Relaxed structures from a DFT study of an N vacancy near the interface of SiO2 on GaN(1-100)

They can include metastable forms and reference structures, such as a clean host or a free molecule. Learned potentials proposed many of the starting structures, and made any amorphous part.

A periodic cell (Ga80H4N79O70Si35, charge +2, net moment 1 μB), relaxed in r2SCAN:
268
Lattice="12.7344 0 0 0 10.3688 0 -0.7418 0.9081 25.2844" pbc="T T T"
N 10.895 4.7 0.424
Ga 10.903 2.728 0.593
N 4.574 4.827 0.639
Ga 10.934 7.937 0.641
Ga 1.39 8.052 0.591
N 1.454 10.043 0.603
Ga 1.402 2.802 0.696
N 7.713 4.616 0.709
N 1.395 4.753 0.677
Ga 7.735 8.011 0.696
N 10.847 9.891 0.655
Ga 4.59 2.875 0.807
Ga 4.545 8.045 0.778
N 4.616 10.003 0.83
Ga 7.727 2.7 0.947
N 7.693 9.974 0.913
Ga 12.515 0.243 1.494
Ga 9.34 5.366 1.544
Ga 12.48 5.431 1.466
N 12.507 2.193 1.584
Ga 2.969 5.485 1.591
N 9.344 7.313 1.629
N 12.551 7.383 1.589
Ga 9.341 0.212 1.723
Ga 2.981 0.28 1.689
N 2.979 2.232 1.696
N 9.401 2.157 1.732
Ga 6.166 5.425 1.653
N 2.916 7.426 1.67
N 6.15 7.366 1.687
Ga 6.142 0.262 1.836
N 6.109 2.202 1.844
Ga 12.507 2.834 3.414
N 2.969 4.819 3.446
N 9.346 4.784 3.432
N 12.505 4.797 3.361
Ga 12.531 8.018 3.418
N 12.524 9.982 3.386
Ga 9.368 2.831 3.518
Ga 2.965 2.863 3.503
N 6.149 4.808 3.507
Ga 2.939 8.034 3.493
Ga 6.152 8.007 3.515
Ga 9.348 7.98 3.459
N 9.347 9.937 3.538
N 2.962 9.99 3.51
Ga 6.146 2.859 3.608
N 6.144 9.955 3.622
Ga 1.351 5.444 4.336
Ga 10.944 5.435 4.34
Ga 10.959 0.237 4.378
Ga 1.349 0.263 4.367
N 1.354 2.22 4.393
N 10.958 2.193 4.422
Ga 7.764 5.435 4.388
Ga 4.545 5.455 4.4
N 1.354 7.394 4.424
N 4.534 7.399 4.437
N 7.758 7.379 4.427
N 10.956 7.383 4.398
Ga 7.765 0.24 4.452
Ga 4.536 0.259 4.456
N 4.534 2.213 4.473
N 7.773 2.199 4.461
Ga 1.36 2.857 6.214
Ga 10.933 2.851 6.23
N 1.365 4.814 6.216
N 10.937 4.808 6.215
Ga 1.367 8.041 6.245
Ga 7.753 8.033 6.249
Ga 10.949 8.033 6.226
N 1.365 9.996 6.23
N 10.946 9.986 6.24
Ga 4.553 2.861 6.272
Ga 7.764 2.853 6.268
N 4.556 4.815 6.262
N 7.754 4.808 6.251
Ga 4.544 8.04 6.263
N 4.542 9.989 6.291
N 7.753 9.983 6.292
Ga 2.955 5.459 7.136
Ga 9.352 5.452 7.143
Ga 12.514 5.457 7.135
Ga -0.211 0.263 7.154
Ga 2.945 0.265 7.159
Ga 6.147 0.264 7.164
Ga 9.356 0.265 7.157
N 2.949 2.221 7.164
N 6.16 2.222 7.184
N 9.353 2.22 7.199
N 12.514 2.219 7.165
Ga 6.16 5.456 7.157
N -0.202 7.406 7.22
N 2.947 7.408 7.224
N 6.144 7.404 7.185
N 9.36 7.402 7.166
Ga -0.245 2.871 8.963
Ga 2.973 2.865 8.962
Ga 6.173 2.875 8.991
Ga 9.333 2.873 9.018
N -0.219 4.83 9.025
N 2.96 4.825 9.021
N 6.161 4.83 9.031
N 9.352 4.823 9.002
Ga -0.201 8.059 9.049
Ga 6.147 8.054 9.004
Ga 9.357 8.062 8.978
N -0.208 10.004 9.016
N 2.953 10.003 9.015
N 6.138 10.002 9.008
N 9.344 10.015 9.01
Ga 2.961 8.061 9.055
Ga 1.371 5.521 9.839
N 1.362 2.221 9.851
N 4.569 2.22 9.888
Ga 4.564 5.488 9.903
Ga 7.777 5.459 9.932
Ga 10.911 5.473 9.938
N 7.762 7.409 9.883
Ga 1.378 10.608 9.936
Ga 4.55 10.624 9.92
Ga 7.73 10.668 9.889
Ga 10.933 10.658 9.911
N 10.93 2.249 9.957
N 7.736 2.256 9.981
N 4.546 7.428 10.003
N 10.941 7.421 9.964
N 1.394 7.428 10.109
Ga 1.336 2.841 11.6
Ga 4.606 2.882 11.659
O 1.357 4.87 11.732
Ga 7.771 8.098 11.659
N 7.706 10.045 11.706
N 10.938 10.033 11.747
Ga 7.72 2.892 11.827
Ga 10.914 2.907 11.771
N 4.568 4.836 11.765
N 7.808 4.833 11.796
N 10.9 4.855 11.802
Ga 4.582 8.066 11.844
Ga 10.92 8.088 11.766
N 1.394 10.005 11.804
N 4.52 10.012 11.77
Ga 1.395 8.07 12.003
N 2.943 2.33 12.494
N -0.16 2.25 12.638
N 6.245 7.403 12.631
Ga 9.31 10.65 12.62
N 9.336 2.215 12.675
Ga 3.015 5.403 12.748
Ga 6.209 5.462 12.672
N 9.313 7.482 12.679
Ga -0.224 10.618 12.715
Ga 6.135 10.599 12.723
N 6.077 2.214 12.795
Ga -0.342 5.52 12.774
Ga 2.97 10.644 12.76
Ga 9.329 5.499 12.855
N -0.258 7.426 12.896
N 3.065 7.343 13.095
H 9.365 2.499 13.657
Si 2.864 3.005 14.055
Si 0.021 2.926 14.242
O -0.055 4.522 14.226
O 6.303 4.519 14.231
O 6.038 9.583 14.238
O 9.13 9.843 14.215
Si 6.35 8.016 14.293
Si 9.203 8.248 14.289
O -0.225 9.712 14.295
H 2.959 10.554 14.283
Si 5.831 3.006 14.375
Si 12.144 8.172 14.528
O 9.627 5.089 14.613
O 1.535 2.612 14.818
O 4.232 3.014 14.812
O 5.182 7.095 14.944
Si 3.588 7.428 14.872
O 7.813 7.651 14.909
O 10.606 7.844 14.962
O 11.671 2.093 15.059
O 6.393 2.104 15.555
O 2.841 6.233 15.687
O 0.207 7.44 15.705
O 3.515 8.844 15.654
O 8.305 3.564 16.223
Si 9.501 4.634 16.168
Si 11.448 2.362 16.655
O 10.822 3.842 16.706
Si 7.271 2.525 16.853
O 10.575 1.141 17.208
O 7.96 1.149 17.289
O 0.164 2.382 17.341
O 9.239 5.728 17.324
Si 0.006 7.45 17.34
Si 3.771 9.039 17.284
Si 2.705 6.233 17.354
O 2.631 10.123 17.667
O 1.165 6.415 17.8
O 3.568 7.517 17.834
O 0.233 8.991 17.761
O 5.172 9.524 17.944
O 3.282 4.881 17.988
O 11.335 7.019 17.951
O 6.477 3.164 18.098
Si 9.285 0.996 18.176
Si 9.977 6.42 18.6
Si 1.353 9.771 18.613
O 9.242 9.931 18.841
Si 0.472 2.272 18.933
O 8.892 7.463 19.16
O 0.759 0.725 19.292
O 9.374 2.209 19.253
O 1.737 3.163 19.255
Si 3.086 3.992 19.345
Si 5.874 2.629 19.516
O 4.307 2.971 19.493
Si 5.61 9.877 19.504
O 6.074 1.044 19.6
O 11.927 2.826 19.726
O 1.913 8.725 19.686
O 10.411 5.548 19.914
Si 8.563 8.872 19.851
O 6.94 9.037 19.951
Si 10.537 2.349 20.394
O 4.288 9.705 20.451
O 2.971 4.908 20.659
O 6.59 3.287 20.812
Si 2.987 8.808 20.888
O 10.781 0.875 20.96
O 8.171 5.349 21.181
O 5.46 5.602 21.189
O 3.617 7.377 21.157
Si 9.763 5.056 21.329
O 9.377 9.033 21.261
O 10.057 3.464 21.449
Si 3.901 5.869 21.546
Si 6.745 4.703 21.581
O 12.049 9.004 21.762
Si 10.668 9.877 21.81
O 2.05 9.263 22.107
O 10.358 5.731 22.713
Si 0.571 9.339 22.773
O 3.491 5.689 23.118
O 0.286 10.92 23.111
O 6.747 4.652 23.201
O 10.519 10.395 23.329
O 8.207 11.038 23.83
O 2.617 0.899 23.855
O 5.421 11.063 23.893
O 8.28 6.616 23.957
Si 9.886 6.455 24.099
O 5.623 6.791 24.106
O 0.566 8.466 24.131
Si 9.741 1.031 24.289
Si 1.084 1.311 24.262
Si 6.911 5.854 24.259
O 10.093 2.596 24.366
O 0.79 2.876 24.375
Si 4.032 6.58 24.354
O 10.468 7.909 24.371
Si 4.025 1.301 24.504
O 3.459 8.06 24.506
H 7.026 8.713 24.474
Si 6.854 1.16 24.55
O 4.08 2.895 24.552
O 6.946 2.731 24.68
H 0.686 5.99 24.991

A periodic cell (Ga80H4N79O70Si35, charge +1), relaxed in r2SCAN:
268
Lattice="12.7344 0 0 0 10.3688 0 -0.7418 0.9081 25.2844" pbc="T T T"
N 10.896 4.705 0.421
Ga 10.904 2.734 0.594
N 4.576 4.836 0.643
Ga 10.935 7.942 0.644
Ga 1.392 8.058 0.595
N 1.456 10.049 0.604
Ga 1.403 2.808 0.699
N 7.715 4.62 0.707
N 1.397 4.759 0.677
Ga 7.736 8.017 0.697
N 10.847 9.896 0.655
Ga 4.592 2.883 0.81
Ga 4.546 8.053 0.785
N 4.618 10.011 0.83
Ga 7.728 2.705 0.948
N 7.694 9.982 0.911
Ga 12.516 0.247 1.499
Ga 9.341 5.37 1.546
Ga 12.482 5.435 1.47
N 12.508 2.197 1.582
Ga 2.969 5.49 1.597
N 9.345 7.318 1.627
N 12.551 7.387 1.588
Ga 9.342 0.217 1.726
Ga 2.983 0.286 1.693
N 2.981 2.237 1.694
N 9.403 2.162 1.73
Ga 6.169 5.43 1.658
N 2.917 7.431 1.671
N 6.153 7.372 1.686
Ga 6.144 0.268 1.839
N 6.111 2.208 1.842
Ga 12.507 2.836 3.416
N 2.969 4.822 3.443
N 9.345 4.786 3.427
N 12.505 4.799 3.357
Ga 12.531 8.02 3.421
N 12.524 9.983 3.383
Ga 9.368 2.833 3.52
Ga 2.966 2.865 3.507
N 6.148 4.81 3.505
Ga 2.939 8.036 3.498
Ga 6.152 8.009 3.52
Ga 9.348 7.982 3.463
N 9.347 9.939 3.534
N 2.962 9.992 3.507
Ga 6.146 2.861 3.61
N 6.144 9.957 3.619
Ga 1.351 5.443 4.34
Ga 10.944 5.434 4.343
Ga 10.959 0.237 4.381
Ga 1.349 0.263 4.372
N 1.353 2.22 4.388
N 10.958 2.193 4.416
Ga 7.764 5.436 4.391
Ga 4.544 5.455 4.405
N 1.354 7.394 4.421
N 4.535 7.4 4.434
N 7.759 7.379 4.424
N 10.956 7.383 4.394
Ga 7.765 0.24 4.455
Ga 4.536 0.259 4.46
N 4.534 2.214 4.468
N 7.773 2.199 4.455
Ga 10.932 2.848 6.232
Ga 1.359 2.853 6.217
N 1.364 4.81 6.208
N 7.752 4.805 6.242
N 10.934 4.805 6.207
Ga 1.368 8.037 6.25
Ga 10.949 8.029 6.23
N 1.364 9.992 6.224
N 10.945 9.982 6.234
Ga 4.552 2.858 6.275
Ga 7.761 2.851 6.27
N 4.554 4.812 6.256
Ga 4.543 8.035 6.269
Ga 7.751 8.029 6.255
N 4.54 9.985 6.286
N 7.751 9.98 6.287
Ga 9.349 5.446 7.144
Ga 2.952 5.452 7.144
Ga 12.512 5.451 7.138
Ga -0.211 0.256 7.157
Ga 2.944 0.259 7.165
Ga 6.145 0.259 7.17
Ga 9.355 0.259 7.159
N 2.947 2.215 7.155
N 6.16 2.217 7.176
N 9.351 2.215 7.191
N 12.512 2.212 7.157
Ga 6.158 5.45 7.162
N -0.203 7.4 7.214
N 2.947 7.402 7.218
N 6.143 7.399 7.18
N 9.359 7.397 7.161
Ga -0.244 2.862 8.964
Ga 2.968 2.855 8.965
Ga 6.166 2.869 8.993
Ga 9.329 2.863 9.019
N -0.224 4.822 9.006
N 2.955 4.814 9.008
N 6.157 4.823 9.016
N 9.345 4.813 8.992
Ga 6.139 8.044 9.011
Ga 9.356 8.051 8.982
N -0.209 9.992 9.005
N 2.951 9.992 9.007
N 6.136 9.992 9.003
N 9.343 10.005 9.002
Ga -0.193 8.046 9.055
Ga 2.959 8.049 9.062
N 1.357 2.204 9.838
N 4.567 2.208 9.873
N 10.926 2.236 9.945
Ga 7.768 5.444 9.933
Ga 1.369 5.5 9.857
Ga 4.556 5.475 9.92
Ga 10.909 5.457 9.931
N 7.76 7.396 9.876
Ga 1.376 10.595 9.941
Ga 4.545 10.613 9.929
Ga 10.934 10.645 9.909
Ga 7.727 10.657 9.888
N 7.734 2.245 9.971
N 4.545 7.421 10
N 10.941 7.407 9.955
N 1.394 7.415 10.105
Ga 1.35 2.828 11.598
Ga 4.578 2.883 11.655
O 1.298 4.84 11.689
N 4.563 4.839 11.738
Ga 7.765 8.081 11.657
N 7.707 10.027 11.697
N 10.939 10.014 11.737
Ga 7.707 2.875 11.827
Ga 10.918 2.891 11.768
N 7.803 4.817 11.793
N 10.889 4.84 11.783
Ga 10.932 8.07 11.763
N 1.392 9.983 11.791
N 4.513 9.993 11.764
Ga 4.563 8.044 11.86
Ga 1.424 8.05 12.02
N 2.939 2.304 12.489
N -0.166 2.228 12.62
N 6.245 7.382 12.629
Ga 9.312 10.632 12.612
N 9.333 2.197 12.662
Ga 6.184 5.433 12.656
Ga -0.316 5.484 12.731
N 9.316 7.466 12.667
Ga -0.214 10.601 12.706
Ga 6.122 10.587 12.705
N 6.076 2.194 12.769
Ga 9.33 5.483 12.836
Ga 2.962 10.681 12.765
Ga 3.04 5.309 12.927
N -0.25 7.396 12.887
N 3.079 7.33 13.117
H 9.364 2.481 13.644
Si 2.865 3.187 14.01
Si 0.034 2.911 14.225
O -0.148 4.499 14.211
O 6.219 4.489 14.22
O 6.062 9.574 14.226
O 9.152 9.822 14.208
Si 6.359 8.005 14.282
Si 9.211 8.226 14.277
O -0.238 9.682 14.282
H 2.908 10.431 14.261
Si 5.783 2.958 14.36
Si 12.146 8.139 14.513
O 9.584 5.078 14.603
O 1.547 2.639 14.765
O 4.211 2.838 14.789
Si 3.599 7.455 14.881
O 7.822 7.638 14.904
O 5.191 7.107 14.959
O 10.609 7.806 14.954
O 11.689 2.061 15.05
O 6.444 2.091 15.522
O 2.856 6.291 15.744
O 0.206 7.429 15.712
O 3.549 8.868 15.684
Si 9.498 4.647 16.16
O 8.276 3.62 16.288
Si 11.45 2.357 16.629
O 10.808 3.829 16.681
Si 7.258 2.532 16.843
O 10.581 1.145 17.216
O 7.962 1.167 17.298
O 0.157 2.401 17.335
O 9.296 5.768 17.308
Si 0.029 7.485 17.342
Si 3.801 9.074 17.3
Si 2.73 6.288 17.395
O 0.267 9.038 17.723
O 2.672 10.166 17.698
O 1.187 6.466 17.839
O 3.59 7.568 17.892
O 3.31 4.939 18.042
O 11.366 7.078 17.996
O 5.206 9.559 17.958
O 6.428 3.138 18.084
Si 9.289 1.012 18.176
Si 10.004 6.448 18.599
Si 1.369 9.812 18.602
O 9.242 9.949 18.85
Si 0.465 2.302 18.92
O 1.716 3.214 19.237
O 8.903 7.475 19.165
O 0.767 0.761 19.289
O 9.374 2.219 19.261
Si 3.085 4.002 19.356
Si 5.851 2.627 19.515
O 4.279 2.944 19.493
Si 5.622 9.883 19.524
O 6.079 1.05 19.658
O 11.926 2.847 19.731
O 1.888 8.765 19.695
O 10.418 5.563 19.914
Si 8.572 8.883 19.855
O 6.951 9.04 19.971
Si 10.539 2.363 20.395
O 4.296 9.684 20.463
O 2.986 4.864 20.709
O 6.566 3.324 20.795
Si 2.975 8.811 20.883
O 10.789 0.892 20.968
O 3.56 7.359 21.134
O 8.172 5.365 21.179
O 5.462 5.648 21.2
Si 9.764 5.07 21.325
O 9.388 9.044 21.266
O 10.055 3.478 21.451
Si 6.74 4.728 21.574
Si 3.895 5.872 21.556
O 12.056 9.014 21.765
Si 10.676 9.89 21.812
O 2.059 9.268 22.119
O 10.359 5.743 22.711
Si 0.577 9.347 22.776
O 3.494 5.703 23.131
O 0.291 10.927 23.113
O 6.744 4.662 23.195
O 10.524 10.402 23.333
O 8.209 11.045 23.829
O 2.619 0.91 23.856
O 5.423 11.073 23.892
O 8.28 6.621 23.955
Si 9.887 6.462 24.1
O 5.627 6.802 24.111
O 0.566 8.473 24.134
Si 9.744 1.037 24.291
Si 1.086 1.318 24.265
Si 6.912 5.859 24.259
O 10.094 2.602 24.365
O 0.79 2.883 24.376
Si 4.036 6.592 24.363
O 10.466 7.917 24.371
Si 4.027 1.309 24.506
O 3.465 8.073 24.509
H 7.029 8.722 24.474
Si 6.857 1.168 24.551
O 4.083 2.904 24.552
O 6.949 2.739 24.677
H 0.688 5.996 24.992

A periodic cell (Ga80H4N79O70Si35, net moment 1 μB), relaxed in r2SCAN:
268
Lattice="12.7344 0 0 0 10.3688 0 -0.7418 0.9081 25.2844" pbc="T T T"
N 10.895 4.709 0.411
Ga 10.904 2.737 0.592
N 4.578 4.841 0.64
Ga 10.934 7.944 0.644
Ga 1.391 8.061 0.597
N 10.846 9.9 0.65
N 1.458 10.053 0.596
Ga 1.403 2.811 0.697
N 7.714 4.624 0.7
N 1.398 4.762 0.67
Ga 7.735 8.02 0.694
Ga 4.593 2.887 0.81
Ga 4.546 8.058 0.786
N 4.619 10.016 0.823
Ga 7.73 2.709 0.947
N 7.695 9.986 0.904
Ga 12.517 0.25 1.5
Ga 9.341 5.373 1.548
Ga 12.482 5.437 1.47
N 12.508 2.2 1.575
Ga 2.969 5.492 1.598
N 9.343 7.321 1.62
N 12.551 7.39 1.581
Ga 9.342 0.22 1.727
Ga 2.984 0.29 1.693
N 2.982 2.241 1.688
N 9.403 2.165 1.724
Ga 6.17 5.434 1.661
N 2.918 7.434 1.665
N 6.154 7.376 1.68
Ga 6.145 0.271 1.838
N 6.112 2.211 1.837
N 12.504 4.799 3.349
Ga 12.507 2.837 3.415
N 2.97 4.822 3.437
N 9.345 4.786 3.42
Ga 12.53 8.02 3.421
N 12.525 9.983 3.376
Ga 9.369 2.833 3.52
Ga 2.966 2.866 3.506
N 6.15 4.811 3.499
Ga 2.939 8.037 3.498
Ga 6.153 8.01 3.52
Ga 9.347 7.982 3.461
N 9.347 9.939 3.528
N 2.963 9.993 3.501
Ga 6.147 2.862 3.611
N 6.144 9.958 3.612
Ga 1.351 5.442 4.341
Ga 10.944 5.433 4.343
Ga 10.96 0.236 4.381
Ga 1.349 0.262 4.372
N 1.354 2.218 4.38
N 7.773 2.199 4.45
N 10.958 2.192 4.41
Ga 7.765 5.435 4.392
Ga 4.544 5.455 4.406
N 1.354 7.393 4.413
N 4.536 7.399 4.426
N 7.759 7.379 4.418
N 10.954 7.382 4.385
Ga 7.765 0.24 4.456
Ga 4.536 0.259 4.461
N 4.535 2.213 4.462
Ga 1.36 2.85 6.216
Ga 10.932 2.845 6.231
N 1.364 4.806 6.201
N 4.555 4.809 6.249
N 7.752 4.802 6.237
N 10.933 4.801 6.2
Ga 1.368 8.033 6.25
Ga 10.948 8.026 6.228
N 1.365 9.988 6.218
N 10.945 9.979 6.228
Ga 7.761 2.848 6.27
Ga 4.552 2.856 6.274
Ga 4.543 8.032 6.268
Ga 7.75 8.026 6.255
N 4.542 9.982 6.281
N 7.751 9.977 6.282
N 2.948 2.21 7.149
Ga 2.952 5.448 7.144
Ga 9.35 5.442 7.144
Ga 12.513 5.446 7.137
N 6.16 2.213 7.172
N 9.351 2.211 7.186
N 12.512 2.207 7.151
Ga 6.157 5.446 7.162
N -0.206 7.395 7.204
N 2.949 7.398 7.211
N 6.144 7.396 7.176
N 9.358 7.393 7.157
Ga -0.211 10.62 7.156
Ga 2.944 10.623 7.165
Ga 6.145 10.624 7.17
Ga 9.355 10.624 7.158
Ga 2.969 2.849 8.962
Ga -0.243 2.857 8.962
Ga 6.165 2.865 8.993
Ga 9.33 2.859 9.017
N -0.224 4.814 9.002
N 2.957 4.807 9.004
N 6.158 4.818 9.014
N 9.344 4.809 8.99
Ga 6.138 8.038 9.012
Ga 9.356 8.046 8.981
N -0.211 9.985 9.001
N 2.953 9.985 9.004
N 6.137 9.987 9.001
N 9.342 9.999 9
Ga -0.192 8.039 9.05
Ga 2.958 8.041 9.062
N 1.358 2.192 9.831
N 4.568 2.2 9.871
N 10.925 2.23 9.942
Ga 7.767 5.439 9.932
Ga 1.37 5.494 9.857
Ga 4.554 5.471 9.918
Ga 10.911 5.452 9.929
N 7.759 7.39 9.878
Ga 1.376 10.585 9.938
Ga 4.545 10.607 9.928
Ga 10.935 10.639 9.906
Ga 7.727 10.653 9.887
N 7.734 2.24 9.97
N 4.547 7.416 10.002
N 10.94 7.402 9.952
N 1.393 7.41 10.099
Ga 1.35 2.823 11.59
Ga 4.577 2.879 11.651
O 1.302 4.833 11.693
N 4.565 4.834 11.737
Ga 7.765 8.076 11.658
N 7.707 10.022 11.699
N 10.939 10.009 11.736
Ga 7.706 2.873 11.824
Ga 10.919 2.887 11.763
N 7.802 4.814 11.796
N 10.888 4.836 11.785
Ga 10.934 8.065 11.759
N 1.392 9.978 11.792
N 4.515 9.99 11.767
Ga 4.558 8.038 11.864
Ga 1.429 8.039 12.016
N 2.939 2.299 12.491
N -0.166 2.221 12.62
N 6.246 7.38 12.64
Ga 9.313 10.629 12.607
N 9.332 2.194 12.661
Ga 6.183 5.43 12.656
Ga -0.308 5.481 12.723
N 9.318 7.464 12.672
Ga -0.213 10.593 12.703
Ga 6.122 10.584 12.703
N 6.076 2.191 12.773
Ga 9.332 5.48 12.832
Ga 2.961 10.677 12.762
Ga 3.037 5.308 12.92
N -0.254 7.395 12.894
N 3.096 7.326 13.146
H 9.363 2.48 13.642
Si 2.865 3.187 14.008
Si 0.034 2.91 14.218
O -0.159 4.497 14.213
O 6.207 4.489 14.227
O 6.068 9.576 14.233
O 9.161 9.823 14.211
Si 6.367 8.007 14.288
Si 9.217 8.226 14.277
O -0.242 9.682 14.29
H 2.908 10.431 14.26
Si 5.777 2.956 14.356
Si 12.146 8.136 14.511
O 9.563 5.069 14.609
O 1.546 2.64 14.767
O 4.208 2.824 14.794
Si 3.615 7.451 14.892
O 7.83 7.644 14.915
O 5.209 7.115 14.993
O 10.61 7.804 14.966
O 11.688 2.064 15.05
O 6.45 2.098 15.522
O 0.207 7.428 15.715
O 3.552 8.865 15.701
O 2.875 6.292 15.77
Si 9.496 4.651 16.164
O 8.277 3.625 16.333
Si 11.444 2.363 16.622
O 10.808 3.836 16.687
Si 7.246 2.534 16.849
O 10.567 1.156 17.212
O 7.944 1.168 17.317
O 0.148 2.397 17.337
O 9.306 5.782 17.308
Si 0.036 7.492 17.341
Si 3.809 9.078 17.309
Si 2.74 6.297 17.413
O 0.276 9.048 17.718
O 2.685 10.175 17.715
O 1.194 6.478 17.851
O 3.595 7.579 17.919
O 11.377 7.091 18.011
O 5.215 9.564 17.966
O 6.398 3.131 18.087
O 3.319 4.952 18.073
Si 9.281 1.02 18.177
Si 10.012 6.457 18.599
Si 1.373 9.82 18.604
Si 0.459 2.306 18.919
O 9.245 9.957 18.855
O 1.708 3.221 19.232
O 8.909 7.482 19.167
O 0.766 0.766 19.292
O 9.369 2.225 19.264
Si 3.079 4.001 19.371
Si 5.839 2.624 19.523
O 4.265 2.936 19.514
Si 5.624 9.881 19.533
O 6.074 1.049 19.679
O 11.923 2.852 19.735
O 1.88 8.773 19.702
O 10.418 5.567 19.914
Si 8.578 8.889 19.858
O 6.956 9.042 19.979
Si 10.534 2.369 20.396
O 4.299 9.673 20.47
O 2.973 4.848 20.733
O 6.564 3.327 20.794
Si 2.972 8.806 20.884
O 10.787 0.897 20.967
O 3.546 7.347 21.122
O 8.166 5.369 21.172
O 5.452 5.644 21.198
Si 9.76 5.076 21.323
O 9.392 9.048 21.268
O 10.049 3.483 21.451
Si 6.735 4.732 21.573
Si 3.886 5.867 21.563
O 12.059 9.021 21.762
Si 10.68 9.896 21.814
O 2.063 9.264 22.124
O 10.357 5.75 22.705
Si 0.579 9.351 22.778
O 3.486 5.709 23.137
O 0.297 10.933 23.106
O 6.742 4.665 23.192
O 10.528 10.411 23.331
O 2.622 0.919 23.848
O 8.21 11.051 23.821
O 8.277 6.622 23.941
O 5.424 11.082 23.884
Si 9.884 6.467 24.099
O 5.625 6.803 24.097
O 0.563 8.477 24.132
Si 9.743 1.042 24.292
Si 1.089 1.323 24.264
Si 6.911 5.863 24.257
O 10.093 2.607 24.358
O 0.79 2.888 24.369
Si 4.037 6.599 24.368
O 10.458 7.925 24.362
Si 6.859 1.173 24.548
Si 4.029 1.316 24.504
O 4.085 2.911 24.547
O 3.471 8.081 24.504
H 7.023 8.728 24.469
O 6.953 2.744 24.673
H 0.689 6.001 24.986
